Crystal	Symmetry	System	Functional	Remark	Result
CrSi4P4	P1, No. 1	substitutional Se impurity at the P site (site 1 of 4), site fraction 1/16	DFT-HSE06	-	net spin moment of the cell 7.012 μB; largest spin moment on one atom 2.413 μB
FeCo2Ni4 (11-20) surface	R3m, No. 160	3.7 Å thick	DFT-PBEsol	-	work function 4.56 eV
Co3NiCu3	Imm2, No. 44	-	DFT-PBEsol	-	lowest optical phonon at the zone centre (negative if imaginary) 85.16 cm⁻¹
CaCu2GaGe	Imm2, No. 44	neutral Ge antisite on the Cu site (5-fold site), supercell size: 25 atoms	DFT-r2SCAN	-	density of states within about 0.4 eV of the Fermi level 0.311 states/eV per atom
Fe2Ni10AsP	I4/mmm	-	r2SCAN+SOC	-	net magnetic moment 0.72 μB/atom
Mg4Zr5 (100) surface	I4/mmm, No. 139	14.1 Å thick	vdW-DF3-opt1	doubtful: it includes the strain energy of another functional's geometry	surface energy 1.62 J/m2
trigonal LuH3	-	substitutional Ca impurity at the Lu site, site fraction 1/6	DFT-PBEsol	-	substitution energy 1.72 eV
Ni3Ga7	Im-3m, No. 229	neutral Ga vacancy (7-fold site), supercell size: 40 atoms	SOGGA	-	density of states within about 0.4 eV of the Fermi level 0.320 states/eV per atom
MnAuSe4	P2/m, No. 10	substitutional Cd impurity at the Mn site, 12.5% Cd-doped	DFT-PBEsol	-	lattice constant a 4.901 Å; lattice constant b 3.675 Å; lattice constant c 7.000 Å; mean distance from the doped site to its 6 nearest neighbours 2.755 Å; change in volume per atom 1.241 %
Cu2ZnSnS4	I-42m	Bi substituting for S, 1 in 16	MACE-MPA-0 (machine-learned potential)	-	substitution energy 1.87 eV
FeCo2Pt	P4mm	-	DFT-PBEsol	-	lattice constant a 2.622 Å; lattice constant c 6.960 Å; density 12.79 g/cm³; mean distance to the nearest neighbour 2.477 Å; shortest distance between two atoms 2.397 Å
Fe5Co2Rh	I4/mmm	-	DFT-r2SCAN	-	formation energy -0.18 eV/atom